DFT results

GGA-PBEsol gives Ta3Mo2Co (P4/mmm) a K_0 of 242 GPa.
Measurements on TaH (phase not stated) find a density of 15.1 g/cm³ (298 K). r2SCAN meta-GGA gives TaH (tantalum monohydride) (Cccm, orthorhombic) a lattice constant a of 3.502 Å, a unit cell dimension b of 4.812 Å, a c-axis length of 4.854 Å, a theoretical density of 14.78 g/cm³ and a mean distance to the closest neighbouring atom of 1.920 Å.
PET-OMat-S (machine-learned potential) predicts that TiRu2Al3 (P4/mmm) has a ΔE_f of -0.6 eV/atom.
GGA-PBEsol gives Mg3La3CuAu2Zn3 (Imm2, orthorhombic) a polycrystalline longitudinal sound velocity of 3.610 km/s, a transverse elastic wave velocity in the polycrystal of 1.724 km/s and a Debye temperature from elastic constants of 208.4 K.
PET-MAD-S 1.6 (machine-learned potential) predicts that FrAgF5 (C2/m, monoclinic) (+1% biaxial strain in the (010) plane) has a V/N of 19 Å³ per atom.
r2SCAN meta-GGA gives Sc2BiAs (R-3m, rhombohedral) a V/N of 24 Å³ per atom.
r2SCAN meta-GGA gives CaS3 (Aea2) a lattice constant a of 6.722 Å, a unit cell dimension b of 7.790 Å, a c-axis length of 6.842 Å, a theoretical density of 2.526 g/cm³ and a mean distance to the closest neighbouring atom of 2.275 Å.
Measurements on Ag (Fm-3m) find an electron–phonon coupling constant of 0.13 (recommended thermodynamic lambda). r2SCAN meta-GGA gives fcc elemental silver an EPC constant λ of 0.141 and an electronic mean free path at room temperature of 49.39 nm.
PET-OMat-S (machine-learned potential) gives TiIrRuGe (I-4m2) (on the lattice of TiIrCoGe) (remark: without LO-TO splitting) a highest phonon wavenumber at q = 0 (without LO–TO splitting) of 292 1/cm.
rVV10 predicts that ZrMo3S5Te3 (P3m1, trigonal) has a C13 of 16.03 GPa, a C33 of 59.86 GPa, a C44 of 11.58 GPa, a highest spin moment of any atom of 0.199 Bohr magnetons and a Poisson's ratio from the Hill-averaged bulk and shear moduli of 0.326.
r2SCAN meta-GGA predicts that Mg3Mo2WRh6 (Cmmm, orthorhombic) has an electronic density of states near the Fermi level (within about 0.4 eV) of 0.585 states/eV per atom, a frequency of the highest optical mode at Γ in the computed cell of 337.5 1/cm and a MgWRh2–MgMoRh2 mixing energy (P4/mmm endmembers as reference) of -2.666 meV/atom.
HSE06 hybrid DFT gives Ba2LaTaO6 (C2/m, monoclinic) a calculated direct band gap of 5.232 eV.